Relaxed structures from a DFT study of interstitial O near the interface of amorphous Al2O3 on amorphous SiO2

They can include metastable forms and reference structures, such as a clean host or a free molecule. Learned potentials proposed many of the starting structures, and made any amorphous part.

A periodic cell (Al104O297Si70), relaxed in HSE06:
471
Lattice="11 11 0 -11 11 0 0 0 24.3453" pbc="T T T"
Al 2.395 19.414 0.038
Al 2.502 2.904 0.129
Al 2.367 8.438 0.055
Al -5.634 12.001 0.113
Al 5.368 12.008 0.129
Al 2.501 13.9 0.143
O 2.882 6.349 0.222
O 2.89 17.337 0.201
Si -3.869 7.417 0.276
Si 7.124 7.413 0.251
O 1.043 1.952 0.355
Si -2.11 5.15 0.43
O -6.806 8.718 0.35
O 4.169 8.732 0.355
O 1.039 12.955 0.376
Si -2.109 16.151 0.41
O -6.923 13.148 0.489
O 4.079 13.157 0.504
O -8.625 10.296 0.594
O 2.351 10.315 0.58
Al -5.004 15.819 0.588
Al 5.993 15.823 0.596
Al -10.129 11.219 0.756
Al 0.84 11.22 0.773
Al -0.481 2.808 0.854
Al -0.489 13.804 0.859
O -3.353 15.348 1.14
O -3.361 4.349 1.151
O -4.936 6.545 1.194
O 6.075 6.539 1.187
O 8.106 8.312 1.226
O -1.534 12.513 1.214
O 9.459 12.525 1.192
Al -1.139 18.758 1.209
Al -1.147 7.751 1.261
O -2.903 8.3 1.279
Al -7.165 10.027 1.594
Al 3.805 10.054 1.586
O -1.455 17.039 1.635
O -1.454 6.029 1.659
O 1.879 8.024 1.715
O -5.847 11.191 1.721
O 5.134 11.207 1.74
O 1.899 19.003 1.69
O 2.643 3.676 1.755
O 2.643 14.687 1.767
Al 2.398 17.321 1.931
Al 2.399 6.347 1.955
O -5.559 15.085 2.066
O 5.432 15.096 2.079
Al -6.826 13.931 2.164
Al 4.173 13.932 2.181
O -0.075 3.54 2.405
O -0.087 14.542 2.408
O -10.362 10.872 2.509
O 0.595 10.854 2.523
O -0.466 8.498 2.636
Al -2.485 12.251 2.593
Al 8.505 12.268 2.568
O -0.441 19.517 2.568
Al 7.431 9.097 2.805
O -3.501 10.824 2.799
O 7.49 10.84 2.78
O 1.188 5.54 2.919
Al -5.562 6.768 2.936
Al 5.452 6.785 2.926
O 5.832 8.464 2.923
Al -3.576 9.081 2.863
Al 1.252 9.19 2.915
O 1.187 16.535 2.916
Al 1.286 20.199 2.861
Al -3.877 4.105 3.007
Al -0.682 5.134 3.003
O -5.178 8.446 2.986
Al -3.86 15.092 2.986
Al -0.681 16.149 2.978
O -3.91 13.259 3.093
O 7.082 13.266 3.108
Al 1.535 3.712 3.176
O 3.705 6.451 3.208
O -7.912 9.879 3.171
O 3.044 9.933 3.153
Al 1.52 14.69 3.182
O 3.69 17.433 3.19
Al -5.069 11.852 3.255
Al 5.929 11.856 3.271
O -6.593 12.967 3.611
O 4.409 12.988 3.643
O -2.249 4.375 3.686
O -2.24 15.39 3.69
Al 0.32 0.883 3.919
O 1.633 2.034 3.914
O -4.648 5.591 3.937
Al 0.316 11.882 3.933
O 1.653 13.002 3.885
O -4.63 16.577 3.909
O -1.407 12.349 3.998
O 9.598 12.348 3.965
O -2.556 19.398 4.035
O -2.591 8.376 4.111
O -0.815 17.259 4.321
Al -0.761 18.989 4.302
O 2.813 4.092 4.392
O -0.821 6.236 4.351
Al -0.785 7.965 4.371
O 2.749 15.081 4.434
O 1.004 19.555 4.499
O 0.984 8.547 4.567
Al -7.128 10.287 4.683
Al 3.834 10.34 4.655
O -5.444 10.831 4.683
O 5.535 10.84 4.702
Al 3.082 5.758 4.815
Al 3.037 16.761 4.784
Al -7.856 13.339 4.958
Al 3.139 13.358 4.995
Al -1.839 16.17 5.347
Al -1.616 2.365 5.398
O -0.194 3.363 5.407
Al -1.87 5.148 5.357
O -10.752 10.894 5.443
O -0.108 14.272 5.444
O 3.547 8.82 5.495
O 0.241 10.905 5.471
Al -1.578 13.341 5.454
O -7.425 8.807 5.62
O -8.017 11.531 5.579
O 2.978 11.561 5.605
Al 7.946 8.205 5.73
Al -4.729 16.903 5.715
Al -4.78 5.917 5.772
Al -3.104 8.186 5.815
O 4.403 16.711 5.832
O 4.436 5.794 5.904
O 6.179 7.728 5.853
O -2.695 3.601 6.04
O -3.009 6.357 5.999
Al 1.919 8.321 6.021
O -2.952 17.379 6.04
Al 1.886 19.34 5.965
O 2.018 6.567 6.146
O -3.009 10.014 6.127
O 7.958 10.016 6.115
O -2.586 14.638 6.082
O 1.997 17.6 6.117
O -1.148 19.353 6.147
O -4.887 7.712 6.186
O -1.164 8.313 6.218
Al -4.475 11.013 6.223
Al 6.457 10.959 6.277
Al 9.688 10.423 6.42
Al -1.296 10.409 6.474
Al 4.789 8.359 6.623
Al -9.409 11.157 6.577
Al 1.587 11.178 6.593
O -4.383 12.65 6.58
O -7.528 13.974 6.62
O 9.495 12.224 6.717
O 6.515 12.58 6.739
O 3.504 13.972 6.693
O -0.671 16.471 6.721
O -0.743 5.46 6.761
O -1.504 12.21 6.788
Al -6.26 8.524 6.899
O -4.873 15.547 6.941
Al -0.058 3.908 7.042
Al -0.017 14.912 7.043
O 6.074 15.558 7.021
O 5.533 9.822 7.248
Al -3.858 14.142 7.169
Al 7.074 14.12 7.174
Al 4.388 4.436 7.277
O -9.304 9.522 7.343
O -5.385 9.993 7.268
Al 4.317 15.551 7.274
O 1.701 9.553 7.372
Al -1.182 6.901 7.64
Al -1.203 17.897 7.592
O 1.265 1.447 7.706
O 1.493 4.196 7.701
O 1.268 12.462 7.733
O 1.544 15.243 7.699
Al 1.822 16.958 7.832
Al 1.859 5.898 7.855
O 3.784 7.916 8.035
Al 2.543 2.803 8.249
O -0.849 10.462 8.219
O 10.107 10.477 8.164
Al -0.498 1.301 8.319
Al 2.51 13.826 8.277
O 3.523 16.879 8.336
O -0.922 3.082 8.377
O 3.501 5.542 8.428
Al -0.491 12.316 8.364
O -0.875 14.113 8.394
O 0.447 17.98 8.444
O 0.477 6.948 8.466
O -7.003 8.754 8.523
O -2.258 19.124 8.483
O -2.224 8.113 8.557
O -2.278 16.707 8.749
O -2.297 5.695 8.781
O -6.61 14.309 8.841
O 3.899 9.03 8.939
Al -8.565 9.402 9.007
Al -5.285 9.604 9.009
Al 5.699 9.618 9.005
O -3.634 14.318 8.969
O 7.332 14.305 8.972
O 4.222 14.618 8.984
Al 2.187 9.488 9.112
Al 8.909 9.718 9.192
Al -2.059 9.71 9.257
O -3.672 10.384 9.349
O 7.293 10.4 9.296
Al -2.044 4.039 9.355
Al -3.258 7 9.438
Al -2.023 15.06 9.353
Al -3.256 18.011 9.395
O -4.782 7.918 9.632
O 6.195 7.898 9.582
O -5.94 11.094 9.738
O 5.036 11.146 9.718
Al -5.196 14.598 9.835
Al 5.802 14.661 9.84
O 1.933 2.75 9.948
O -8.571 10.875 9.962
O 2.339 10.936 10.038
O 1.891 13.773 9.963
Al 3.689 16.355 10.129
O -0.174 1.022 10.161
Al 3.645 5.364 10.24
O 1.711 5.477 10.245
O -0.199 12.071 10.204
O 1.733 16.486 10.181
Al 0.656 17.908 10.223
Al 0.629 6.876 10.253
O 1.875 19.235 10.296
O 1.782 8.253 10.364
O -5.481 16.244 10.414
O 5.581 16.299 10.396
Al -4.346 11.629 10.546
Al 6.64 11.664 10.508
O 9.489 9.868 10.801
Al -9.428 12.248 10.801
O -1.223 4.151 10.898
O -1.46 9.884 10.859
O 8.276 12.223 10.891
Al 1.541 12.31 10.87
O -1.255 15.159 10.911
O -2.732 12.215 10.961
O 3.961 6.938 11.099
Al -6.989 10.834 11.117
Al 3.991 10.859 11.117
O -5.085 13.391 11.136
O 5.894 13.419 11.111
O -3.26 17.73 11.121
O 3.981 17.888 11.114
O -3.258 6.727 11.166
Al -5.167 6.974 11.227
Al 5.826 6.963 11.193
O -0.736 7.242 11.186
Si -1.363 11.431 11.232
Si 9.631 11.411 11.176
O -0.724 18.256 11.152
Al 1.469 3.952 11.298
Al 1.498 15.003 11.29
Si 2.876 8.028 11.643
Si 2.907 18.998 11.611
O 3.289 4.162 11.702
O 3.3 15.182 11.695
O -7.337 9.334 11.88
O 3.595 9.381 11.927
O 5.782 10.928 11.937
O -5.214 10.916 11.969
O -7.933 11.983 12.073
O 3.093 12.046 12.079
Si -1.98 18.076 12.126
O 0.909 2.351 12.186
O -3.421 3.98 12.223
Si -1.983 7.059 12.168
O 0.92 13.407 12.232
O -3.437 14.988 12.276
Si -1.84 4.28 12.391
Si -1.857 15.298 12.406
Si -4.583 13.953 12.625
Si 6.415 13.975 12.6
O 0.883 15.984 12.618
O 0.886 4.924 12.656
O -0.821 11.646 12.738
O 10.151 11.606 12.691
O 1.981 7.359 12.786
O -5.014 7.77 12.793
O 5.982 7.772 12.752
O 1.971 18.398 12.759
O -1.768 16.769 13.042
O -1.759 5.737 13.061
O -2.46 19.254 13.115
O -2.449 8.24 13.158
Si -0.249 1.984 13.302
Si 3.68 4.02 13.3
Si -0.238 13.034 13.345
O -5.721 14.849 13.348
O 5.299 14.892 13.328
Si 3.694 15.058 13.287
O -1.299 3.175 13.402
O -1.293 14.219 13.435
Si -4.931 11.244 13.527
Si 6.07 11.256 13.496
O -4.165 12.687 13.544
O 6.835 12.699 13.504
Si 1.629 5.974 13.59
Si 1.631 17.014 13.568
Si -7.784 12.101 13.706
Si 3.236 12.145 13.711
Si -3.947 8.409 13.805
Si 7.045 8.415 13.771
O -7.923 13.684 14.008
O 3.113 13.726 14.028
O 3.062 16.346 14.043
O 3.064 5.309 14.063
O -4.133 10.01 14.14
O 6.865 10.017 14.103
O -6.373 11.505 14.205
O 4.641 11.522 14.197
O -8.891 11.202 14.446
O 2.115 11.247 14.434
O 0.116 1.713 14.84
O 0.681 6.419 14.793
O 0.678 17.452 14.77
O 0.137 12.766 14.882
O 6.99 7.726 15.232
O -3.987 7.713 15.261
Si -9.954 11.635 15.588
Si 1.058 11.652 15.591
O 0.249 10.387 16.131
Si -0.018 6.539 16.221
Si -0.017 17.54 16.203
O 0.251 21.38 16.167
O -0.654 8.011 16.44
O -1.194 16.448 16.427
O -0.659 19.006 16.449
O -1.199 5.453 16.456
Si 6.851 7.844 16.83
O 1.847 12.317 16.806
O -9.178 12.352 16.781
Si -4.145 7.839 16.854
Si -0.308 9.363 17.248
O 1.134 6.304 17.313
O -5.61 7.285 17.253
O 5.393 7.293 17.259
O -3.913 9.415 17.296
O 7.094 9.418 17.275
O 1.142 17.287 17.283
Si -0.314 20.349 17.272
O -3.206 17.731 17.526
O -3.21 6.731 17.568
O -2.86 12.194 17.571
O 8.147 12.19 17.586
O 1.697 3.763 17.69
O 1.703 14.746 17.667
Si -2.165 16.526 17.73
Si -2.164 5.528 17.762
O -2.806 4.02 17.945
O -7.803 8.307 17.926
O 3.203 8.325 17.927
O -2.814 15.022 17.916
O -1.558 10 18.023
O 9.438 9.986 18.048
Si -3.043 10.597 18.049
Si 1.866 2.23 18.11
Si 7.954 10.591 18.053
Si 1.875 13.222 18.118
Si 1.852 5.253 18.279
O 3.411 5.695 18.296
Si -6.79 7.098 18.301
Si 4.212 7.115 18.309
Si 1.855 16.237 18.253
O 3.413 16.678 18.281
O 0.721 9.025 18.43
O 0.713 19.993 18.451
Si -2.996 13.53 18.552
Si 8.012 13.524 18.572
O -7.7 13.007 18.825
O 3.303 13.015 18.85
O -1.263 6.07 19.003
Si -8.792 8.992 18.994
Si 2.207 9.005 18.992
O -1.267 17.063 18.975
O 0.755 1.694 19.183
O -8.362 10.507 19.228
O 0.754 12.699 19.188
O -4.478 13.299 19.198
O 6.529 13.294 19.216
O 2.648 10.514 19.252
O -3.716 10.781 19.522
O 7.264 10.766 19.519
O 1.101 5.246 19.723
O 1.098 16.231 19.693
O -1.939 2.428 19.826
O -6.283 7.247 19.849
O -1.947 13.445 19.809
O 4.709 7.27 19.86
Si -7.667 11.787 19.889
Si 3.331 11.796 19.917
Si -4.665 11.963 20.117
Si 6.338 11.958 20.133
O -6.164 11.412 20.192
O 4.833 11.429 20.232
Si -0.344 5.739 20.295
O 2.33 8.124 20.347
Si -0.341 16.738 20.264
O 2.352 19.126 20.355
Si 0.808 1.395 20.791
Si 0.798 12.395 20.795
O -1.294 4.695 21.072
Si -7.327 7.512 21.066
Si 3.655 7.531 21.071
O -1.287 15.706 21.06
Si -1.408 3.122 21.204
O -8.607 12.218 21.161
O 2.38 12.227 21.179
Si -1.422 14.134 21.191
O -0.027 0.124 21.304
O -0.033 11.115 21.292
O -0.03 6.821 21.417
O -0.01 17.831 21.371
O 0.101 2.63 21.541
O 0.076 13.622 21.545
O -4.37 12.345 21.627
O 6.658 12.329 21.64
O 3.367 6.213 21.942
O 3.373 17.188 21.925
O 4.294 8.645 22.049
O -6.671 8.608 22.053
O -1.079 8.974 22.123
O -1.06 19.97 22.113
O -2.396 2.794 22.431
O -2.427 13.822 22.409
Si -0.899 10.513 22.536
Si 10.115 10.503 22.544
Si 0 7.872 22.627
Si 0.02 18.861 22.599
O -2.335 11.218 22.713
O 8.674 11.193 22.742
Si -3.287 12.509 22.791
Si 7.731 12.491 22.813
O 1.511 8.353 22.932
O 1.527 19.345 22.921
O 2.492 4.08 23.255
Si 3.424 5.379 23.322
Si -5.931 9.149 23.347
O 2.501 15.063 23.256
Si 3.435 16.36 23.308
Si 5.044 9.156 23.35
O -5.868 10.719 23.356
O 5.132 10.726 23.376
O -4.518 8.375 23.538
O 6.447 8.359 23.52
O -6.045 15.921 23.61
O 4.966 15.911 23.606
O -3.001 6.232 23.902
O -3.008 17.225 23.879
O -0.183 10.523 23.963
O -0.511 18.343 24.034
O -0.162 21.5 23.969
O -0.52 7.382 24.076
O -1.01 4.167 24.235
O -4.114 12.735 24.154
O 6.895 12.727 24.17
O -1.01 15.157 24.229

A periodic cell (Al104O297Si70, charge -1, net moment 1 μB), relaxed in HSE06:
471
Lattice="11 11 0 -11 11 0 0 0 24.3453" pbc="T T T"
Al 2.368 19.424 0.048
Al 2.379 8.428 0.064
Al -5.653 12.002 0.131
Al 5.374 12.01 0.131
Al 2.491 2.915 0.16
O 2.884 6.345 0.238
Al 2.496 13.893 0.151
O 2.87 17.331 0.209
Si -3.875 7.415 0.282
Si 7.107 7.412 0.28
O 1.035 1.958 0.379
Si -2.116 5.149 0.438
O -6.828 8.708 0.367
O 4.181 8.727 0.355
O 1.033 12.946 0.373
Si -2.129 16.142 0.425
O 4.073 13.147 0.509
O -6.93 13.163 0.51
O -8.637 10.296 0.604
O 2.375 10.308 0.593
Al -5.023 15.828 0.613
Al 5.988 15.816 0.603
Al -10.139 11.222 0.771
Al 0.863 11.21 0.776
Al -0.497 2.804 0.876
Al -0.5 13.796 0.855
O -3.365 4.352 1.162
O -4.945 6.541 1.192
O 6.048 6.546 1.209
O -1.563 12.517 1.195
O 9.443 12.519 1.211
O -3.375 15.347 1.157
Al -1.168 18.756 1.239
Al -1.145 7.751 1.259
O -2.905 8.298 1.278
O 8.079 8.304 1.266
Al -7.18 10.019 1.614
Al 3.828 10.037 1.61
O -1.455 17.029 1.639
O -1.454 6.029 1.66
O 1.874 8.015 1.714
O -5.873 11.195 1.737
O 5.151 11.203 1.74
O 1.855 18.997 1.692
O 2.625 3.678 1.788
O 2.635 14.678 1.77
Al 2.377 17.319 1.938
Al 2.386 6.336 1.975
O -5.581 15.101 2.092
O 5.426 15.088 2.079
Al -6.84 13.938 2.193
Al 4.165 13.927 2.187
O -0.095 3.538 2.421
O -0.091 14.536 2.399
O 0.61 10.85 2.519
O -10.381 10.86 2.518
O -0.47 8.506 2.633
Al -2.506 12.256 2.58
Al 8.506 12.266 2.602
O -0.483 19.521 2.601
O -3.519 10.827 2.793
O 7.492 10.835 2.811
O 1.167 5.534 2.929
Al -5.577 6.771 2.931
Al -3.586 9.082 2.868
Al 7.403 9.092 2.853
Al 1.259 9.183 2.917
O 1.18 16.524 2.93
Al 1.252 20.182 2.881
Al -3.879 4.11 3.02
Al -0.696 5.139 3.019
Al 5.42 6.781 2.963
O -5.194 8.451 2.967
O 5.796 8.466 2.954
Al -3.883 15.102 3.012
Al -0.691 16.135 2.989
O -3.93 13.262 3.095
O 7.08 13.268 3.115
Al 1.505 3.7 3.213
O 3.674 6.442 3.237
O -7.937 9.862 3.184
O 3.062 9.901 3.174
Al 1.511 14.678 3.19
O 3.675 17.435 3.184
Al -5.086 11.854 3.269
Al 5.925 11.857 3.292
O -6.603 12.977 3.637
O 4.408 12.98 3.642
O -2.256 4.387 3.707
O -2.251 15.381 3.685
Al 0.317 0.864 3.937
O 1.627 2.012 3.928
O -4.661 5.596 3.924
Al 0.309 11.874 3.928
O 1.648 12.993 3.883
O -4.638 16.595 3.938
O -1.412 12.35 3.969
O 9.608 12.37 3.987
O -2.601 8.376 4.109
O -2.605 19.368 4.08
O -0.835 17.251 4.323
Al -0.802 18.98 4.336
O 2.754 4.084 4.442
O -0.819 6.251 4.359
Al -0.787 7.98 4.377
O 2.749 15.065 4.431
O 0.98 19.534 4.513
O 1.005 8.52 4.551
Al -7.146 10.274 4.695
Al 3.848 10.299 4.688
O -5.464 10.818 4.681
O 5.536 10.834 4.716
Al 3.026 16.748 4.779
Al 3.027 5.756 4.863
Al -7.862 13.34 4.994
Al 3.139 13.335 4.993
Al -1.866 16.167 5.349
Al -1.585 2.4 5.42
O -0.163 3.41 5.415
Al -1.851 5.184 5.39
O 0.233 10.889 5.445
Al -1.597 13.341 5.426
O -0.133 14.282 5.412
O -10.757 10.87 5.455
O -7.446 8.796 5.632
O 3.575 8.804 5.58
O -8.024 11.521 5.594
O 2.972 11.542 5.598
Al -4.785 5.928 5.76
Al -3.095 8.182 5.828
Al 7.903 8.205 5.793
O 4.399 16.702 5.815
Al -4.767 16.92 5.769
O 4.423 5.7 5.866
O -3.025 6.363 5.978
O 6.125 7.726 6.044
Al 1.908 8.313 6.022
O -2.98 17.372 6.034
Al 1.865 19.32 5.977
O -2.635 3.645 6.081
O -3.037 10.013 6.12
O 7.975 10.033 6.088
O -2.622 14.627 6.06
O 1.987 17.579 6.109
O 2.022 6.58 6.233
O -4.899 7.717 6.184
O -1.159 8.361 6.204
Al -4.495 11.009 6.224
O -1.16 19.331 6.173
Al 6.49 10.998 6.285
Al 9.678 10.43 6.445
Al -1.309 10.381 6.451
Al -9.414 11.137 6.588
Al 1.574 11.151 6.583
O 6.585 12.642 6.626
O -4.431 12.653 6.564
O -1.52 12.199 6.743
O 9.532 12.241 6.721
O -7.488 13.95 6.665
O 3.52 13.956 6.684
O -0.683 16.451 6.713
O -0.714 5.509 6.794
Al 4.785 8.52 6.822
Al -6.271 8.516 6.905
Al -0.018 14.891 7.026
O -4.886 15.568 7.02
O 6.079 15.574 7.009
Al -0.012 3.957 7.055
Al -3.888 14.14 7.152
Al 7.098 14.158 7.162
Al 4.352 4.512 7.298
O 1.682 9.539 7.343
O 5.662 9.929 7.342
O -5.411 9.996 7.271
Al 4.324 15.545 7.263
O -9.325 9.502 7.36
Al -1.196 17.874 7.598
O 1.263 1.434 7.702
O 1.558 4.22 7.707
O 1.24 12.473 7.677
O 1.546 15.22 7.677
Al -1.108 6.896 7.777
Al 1.828 16.931 7.823
Al 1.859 5.923 8.036
Al 2.534 2.785 8.247
O -0.89 10.467 8.196
O 10.018 10.482 8.198
Al 2.512 13.794 8.247
Al -0.505 1.304 8.331
O 3.936 8.645 8.348
Al -0.504 12.289 8.325
O 3.53 16.883 8.313
O -0.879 3.104 8.378
O 3.59 5.776 8.412
O -0.882 14.082 8.37
O 0.459 17.95 8.44
O -2.246 8.109 8.543
O -7.008 8.742 8.529
O -2.248 19.07 8.497
O 0.491 6.96 8.614
O -2.278 16.645 8.726
O -2.294 5.691 8.797
O -6.717 14.468 8.931
Al -8.572 9.371 9.02
Al 2.497 9.41 8.99
Al -5.289 9.602 9.009
O -3.648 14.247 8.955
O 7.344 14.307 8.954
O 4.232 14.635 8.975
Al 5.532 9.474 9.148
Al 8.864 9.65 9.249
Al -2.065 9.7 9.248
O -3.679 10.382 9.344
Al -2.036 15.008 9.335
Al -2.031 4.033 9.354
Al -3.265 6.992 9.438
Al -3.274 17.934 9.363
O 6.16 7.718 9.519
O 7.214 10.158 9.508
O 5.103 11.337 9.549
O -4.787 7.918 9.63
O -5.944 11.091 9.746
O 2.44 10.965 9.839
Al -5.19 14.575 9.829
Al 5.817 14.654 9.83
O 1.917 2.69 9.93
O 1.919 13.726 9.935
O -8.568 10.836 9.98
Al 3.711 16.333 10.102
O -0.153 1.003 10.154
Al 3.719 5.317 10.207
O 1.772 5.426 10.151
O -0.19 12.026 10.175
O 1.757 16.442 10.157
Al 0.679 17.862 10.215
O 1.944 8.322 10.279
O 1.886 19.197 10.306
Al 6.658 11.63 10.437
O -5.406 16.189 10.437
O 5.604 16.301 10.373
Al 0.811 6.946 10.507
Al -4.338 11.619 10.55
O 8.3 12.203 10.749
O 4.199 9.219 10.783
O 9.546 9.842 10.819
Al -9.425 12.206 10.808
Al 1.552 12.23 10.788
O -1.244 4.111 10.904
O -1.486 9.867 10.856
Al 4.057 10.959 10.902
O -1.274 15.12 10.891
O -2.722 12.208 10.961
Al -6.982 10.808 11.13
Si 9.637 11.396 11.143
O -5.084 13.372 11.133
O 5.918 13.459 11.124
O -3.211 17.72 11.103
O 3.989 17.861 11.111
Al 1.488 3.907 11.236
O -3.262 6.734 11.169
O 4.026 6.806 11.202
Al 5.859 6.916 11.184
Al -5.162 6.967 11.222
O -0.746 7.261 11.158
Si -1.357 11.409 11.219
O -0.673 18.224 11.164
Al 1.53 14.949 11.264
Si 3.093 8.121 11.53
Si 2.917 18.965 11.622
O 3.289 4.095 11.669
O 3.327 15.146 11.674
O -7.341 9.308 11.895
O 5.747 10.998 11.88
O -5.208 10.9 11.975
O 3.027 11.834 12.05
O -7.912 11.975 12.074
Si -1.945 18.051 12.115
O 0.916 2.291 12.185
Si -1.972 7.075 12.153
O 0.946 13.359 12.179
O -3.405 4.004 12.287
O 1.796 7.158 12.298
O -3.437 14.977 12.296
Si -1.817 4.289 12.406
Si -1.853 15.271 12.39
O 0.829 4.822 12.593
Si -4.595 13.954 12.623
Si 6.429 13.987 12.611
O 0.897 15.939 12.582
O 6.039 7.757 12.728
O -0.801 11.618 12.721
O 10.073 11.63 12.678
O -5.025 7.778 12.782
O 2.001 18.349 12.778
O 3.176 9.034 12.892
O -1.743 16.738 13.03
O -1.732 5.758 13.053
O -2.403 19.227 13.117
O -2.456 8.244 13.157
Si -0.263 1.974 13.291
Si 3.663 4.029 13.264
Si -0.206 13.011 13.304
O -5.736 14.851 13.34
Si 3.7 14.997 13.267
O -1.275 3.191 13.428
Si 1.58 5.967 13.409
Si 6.077 11.254 13.439
O -1.269 14.187 13.402
O 5.304 14.883 13.357
Si -4.931 11.246 13.529
O -4.169 12.688 13.543
O 6.845 12.694 13.496
Si 1.634 16.954 13.556
Si 7.091 8.414 13.735
Si 3.233 12.03 13.674
Si -7.777 12.119 13.704
Si -3.955 8.412 13.792
O 3.019 5.354 13.947
O 3.125 13.627 13.929
O 6.908 10.023 14.012
O -7.93 13.702 14.011
O -4.138 10.011 14.149
O 3.043 16.257 14.051
O -6.368 11.521 14.211
O 4.654 11.464 14.169
O -8.875 11.206 14.441
O 2.127 11.202 14.486
O 0.691 6.509 14.637
O 0.096 1.671 14.829
O 0.17 12.769 14.847
O 0.676 17.39 14.761
O -4.019 7.707 15.245
O 7.018 7.752 15.213
Si -9.952 11.617 15.574
Si 1.063 11.665 15.6
Si 0.03 6.561 16.096
O 0.286 21.338 16.146
O 0.227 10.432 16.171
Si -0.01 17.515 16.192
O -1.151 5.476 16.368
O -0.604 8.023 16.389
O -1.177 16.418 16.444
O -0.657 18.982 16.433
Si -4.139 7.828 16.838
Si 6.878 7.856 16.806
O -9.2 12.341 16.78
O 1.835 12.352 16.815
O 1.202 6.284 17.162
Si -0.296 9.353 17.245
O -5.586 7.264 17.285
O 5.418 7.329 17.254
O -3.909 9.404 17.283
O 7.131 9.427 17.256
O 1.152 17.301 17.28
Si -0.294 20.323 17.253
O -3.174 6.722 17.512
O -3.198 17.72 17.5
O -2.835 12.171 17.585
O 8.193 12.194 17.553
O 1.729 3.766 17.659
Si -2.104 5.538 17.687
O 1.691 14.77 17.696
Si -2.164 16.514 17.732
O -2.735 4.024 17.889
O -7.766 8.332 17.949
O 3.226 8.346 17.939
O -2.812 15.007 17.925
O -1.559 9.946 18.04
O 9.471 9.986 18.032
Si 7.991 10.599 18.027
Si 1.876 2.236 18.094
Si -3.033 10.57 18.051
Si 1.868 13.243 18.131
Si 1.887 5.274 18.194
O 3.446 5.708 18.237
Si -6.773 7.106 18.328
Si 4.236 7.131 18.297
Si 1.851 16.262 18.271
O 3.411 16.696 18.309
O 0.735 8.998 18.423
O 0.728 19.96 18.436
Si 8.051 13.534 18.527
Si -2.982 13.512 18.56
O -7.688 12.993 18.8
O -1.212 6.098 18.928
O 3.302 13.036 18.851
Si -8.788 8.991 19.003
Si 2.218 9.014 18.998
O -1.286 17.061 18.988
O 0.765 1.737 19.185
O 0.758 12.715 19.21
O -4.464 13.275 19.205
O 6.56 13.31 19.161
O -8.395 10.514 19.258
O 2.631 10.532 19.255
O -3.718 10.75 19.519
O 7.292 10.786 19.488
O 1.142 5.317 19.642
O 1.091 16.271 19.71
O -1.921 2.435 19.799
O -1.933 13.434 19.816
O -6.275 7.249 19.878
O 4.714 7.251 19.859
Si -7.667 11.793 19.886
Si 3.341 11.809 19.907
Si -4.661 11.935 20.116
Si 6.356 11.977 20.084
Si -0.307 5.773 20.232
O -6.167 11.399 20.18
O 4.852 11.437 20.173
Si -0.359 16.751 20.279
O 2.348 8.141 20.357
O 2.348 19.117 20.361
Si 0.819 1.422 20.79
Si 0.814 12.399 20.813
O -1.254 4.714 20.991
Si -7.335 7.508 21.083
Si 3.667 7.527 21.073
O -1.283 15.696 21.07
Si -1.407 3.151 21.172
O 2.404 12.24 21.182
O -8.592 12.262 21.155
Si -1.421 14.125 21.203
O 0.006 0.132 21.288
O 0 11.108 21.309
O -0.012 6.832 21.386
O -0.058 17.85 21.388
O 0.084 2.634 21.552
O -4.365 12.297 21.63
O 6.654 12.349 21.596
O 0.074 13.611 21.571
O 3.361 17.184 21.937
O 3.369 6.215 21.953
O 4.318 8.639 22.048
O -6.693 8.608 22.074
O -1.066 8.973 22.121
O -1.077 20.01 22.109
O -2.438 2.871 22.377
O -2.447 13.815 22.404
Si -0.879 10.507 22.547
Si 10.123 10.544 22.529
Si 0.008 7.862 22.621
Si -0.015 18.889 22.611
O -2.311 11.22 22.721
O 8.702 11.277 22.706
Si -3.288 12.493 22.798
Si 7.719 12.547 22.771
O 1.518 8.338 22.942
O 1.501 19.347 22.93
O 2.486 4.082 23.274
Si 3.423 5.379 23.335
O 2.492 15.055 23.261
Si 3.423 16.355 23.321
Si -5.951 9.146 23.369
Si 5.056 9.157 23.354
O -5.896 10.717 23.378
O 5.148 10.726 23.372
O -4.535 8.376 23.55
O 6.458 8.361 23.533
O -6.047 15.919 23.62
O 4.955 15.909 23.615
O -3.009 6.229 23.905
O -3.028 17.223 23.903
O -0.166 10.506 23.975
O -0.555 18.391 24.047
O -0.16 21.534 23.956
O -0.529 7.37 24.065
O 6.877 12.765 24.126
O -1.025 4.154 24.241
O -4.126 12.716 24.153
O -1.036 15.15 24.229
